Calculated properties

Crystal & Case & Method & Remark & Result \\
\hline
clean (110) surface of tungsten & reaction C3H7O* + H2 → iPrOH + H* at a full inhibitor layer of isopropanol (bound by iPrOH → C3H7O* + ½ H2; 4.0 per nm²), surface cell area 1.48 nm², p = 10 Pa & transition-state theory on optB88-vdW//r²SCAN+rVV10 & r2SCAN+rVV10 missed its lab check on layers' densities and losses; a barrierless path may exist; a higher saddle may lie on the way; the loss may only thin the layer & log10 of net reaction events per site per second at 150 °C, disregarding competing reactions -7.4; log10 of net reaction events per site per second at 250 °C, disregarding competing reactions -3.3; log10 of net reaction events per site per second at 350 °C, disregarding competing reactions -1.5; log10 of net reaction events per site per second at 450 °C, disregarding competing reactions -0.9 \\
methylated amorphous SiO2 (a model of SiOCH), with 2.8 Si-CH3 and 1.4 OH per nm² & reaction O-[C3H9Si]* + Si(OH)(OtBu)3 → O-Si(OtBu)3* + [C3H9Si]OH (Si(OH)(OtBu)3 = tris(tert-butoxy)(hydroxy)silane) at a full inhibitor layer of (dimethylamino)trimethylsilane (bound by SiMe3(NMe2) + H* → SiC3H9* + C2H7N; 0.7 per nm²), 1.45 nm² cell & optB88-vdW//r²SCAN+rVV10 & not checked against measurements; a higher saddle may lie on the way; from a constrained structure, not a true saddle; one patch of a glass that a learned potential made; the slab may have a lower form & ΔE_TS (vs. separated reactants) 2.11 eV; activation energy E_a referenced to the adsorbed state 3.39 eV \\
clean TiN(100) & reaction MoCl5 → MoCl4* + Cl* at a full inhibitor layer of isopropanol (bound by iPrOH → C3H7O* + ½ H2; 5.0 per nm²), surface cell area 1.78 nm², p = 10 Pa & transition-state theory on rev-vdW-DF2//r²SCAN+rVV10 & not checked against measurements; a product has no bond to the surface, and might desorb; each molecule is taken to wait as the bound ion; from a constrained structure, not a true saddle; with estimated vibrations & log10 of the reverse rate constant in s⁻¹ at 400 °C 8.9 \\
bare Ru(0001) & tricarbonyl(trimethylenemethane)ruthenium adsorbed on a full inhibitor layer of hexafluoroacetylacetone (enol) (bound by Hhfac → C5HO2F6* + ½ H2; 2.5 per nm²), 1.57 nm² cell & r²SCAN+rVV10 & - & shortest H–F distance between the molecule and an inhibitor (H in the molecule, F in the inhibitor) 2.38 Å; elevation of the precursor's Ru above the highest non-hydrogen atom of the undisturbed layer 1.9 Å; net Bader charge of the adsorbed molecule 0.02 e \\
a-HfO2 slab with 6.7 surface OH per nm² & reaction [C6H5O3P]H* + HfCl4 → [C6H5O3P]HfCl3* + HCl at a full inhibitor layer of phenylphosphonic acid (bound by PhPO3H2 + OH* → PC6H5O3* + H* + H2O; 3.3 per nm²), less one molecule per cell,, surface cell area 1.19 nm², p = 10 Pa & transition-state theory on r²SCAN+rVV10 & not checked against measurements; one patch of a glass that a learned potential made; with estimated vibrations & log10 of the desorption rate constant of the gaseous product in s⁻¹ at 250 °C 12.7; log10 of the reactive sticking coefficient at 250 °C 0.0 \\
OH-terminated wz-CoO(0001), 5.7 bridge-bonded OH per nm², a model for cobalt's native oxide & reaction O-H* + MoO2Cl2 → O-MoO2Cl* + HCl at a full inhibitor layer of butylphosphonic acid (bound by BuPO3H2 → PC4H10O3* + H*; 2.8 per nm²), surface cell area 1.40 nm², p = 10 Pa & transition-state theory on r²SCAN+rVV10 & not checked against measurements; an unconfirmed saddle; its electronic state is in doubt; other bonds change too; with estimated vibrations & log10 of the reverse rate constant in s⁻¹ at 400 °C 10.5 \\
(2×1)-reconstructed Si(100) with each dimer capped by one NH2 and one H (NH2 groups all on the same side of the row) & reaction N-H* + HfCl4 → N-HfCl3* + HCl at a full inhibitor layer of butanethiol (bound by BuSH + NH2* → C4H9S* + NH3; 3.4 per nm²), less one molecule per cell,, 1.18 nm² supercell & HSE06-D3(BJ)//r²SCAN+rVV10 & not checked against measurements; from a constrained structure, not a true saddle & ΔE_TS (vs. separated reactants) -0.12 eV; activation energy E_a referenced to the adsorbed state 1.57 eV; shift of the transition-state energy by the inhibitor, inhibited less uninhibited surface, each at its best site 0.47 eV \\
clean (100) surface of copper & reaction MoCl5 → MoCl4* + Cl*, 1.01 nm² supercell & rev-vdW-DF2//r²SCAN+rVV10 & r2SCAN+rVV10 missed its lab check on barriers; the saddle may be that of another motion & activation energy E_a referenced to the adsorbed state 0.22 eV; ΔE_TS (vs. separated reactants) -2.96 eV \\
clean (110) surface of molybdenum & reaction HfCp2Me2 → HfC6H8* + C5H5* + CH3* (in which further bonds part too; HfCp2Me2 = bis(cyclopentadienyl)dimethylhafnium), 1.12 nm² supercell & rev-vdW-DF2//r²SCAN+rVV10 & not checked against measurements; other bonds change too & reaction energy from the separated reactants to the adsorbed products, with the surface annealed -3.38 eV \\
amorphous MoO3 with 4.1 OH per nm² (a model of molybdenum's native oxide) & reaction O-H* + Ru(tmm)(CO)3 → O-Ru(CO)3(tmm·H)* (Ru(tmm)(CO)3 = tricarbonyl(trimethylenemethane)ruthenium) at a full inhibitor layer of ethanol (bound by EtOH + OH* → C2H5O* + H2O; 3.4 per nm²), 1.46 nm² cell & rev-vdW-DF2//r²SCAN+rVV10 & not checked against measurements; from a constrained structure, not a true saddle; one patch of a glass that a learned potential made & ΔE_TS (vs. separated reactants) 0.22 eV; activation energy E_a referenced to the adsorbed state 0.79 eV; shift of the transition-state energy by the inhibitor, inhibited less uninhibited surface, each at its best site 0.04 eV \\
clean (111) surface of platinum & reaction Ru(acac)2(CO)2 → Ru(acac)(CO)2* + acac* (Ru(acac)2(CO)2 = bis(acetylacetonato)dicarbonylruthenium), surface cell area 1.67 nm², p = 10 Pa & transition-state theory on r²SCAN+rVV10 & this method missed its lab check on sticking probabilities; a higher saddle may lie on the way; its electronic state is in doubt; the adsorbed molecule has a nearly broken bond; the product can fall back, so it assumes a further step that takes 1 s; the saddle may be that of another motion; with estimated vibrations & log10 of net reaction events per site per second at 150 °C, disregarding competing reactions 0.5; log10 of net reaction events per site per second at 250 °C, disregarding competing reactions 0.2; log10 of net reaction events per site per second at 350 °C, disregarding competing reactions 0.1; log10 of net reaction events per site per second at 450 °C, disregarding competing reactions 0.0 \\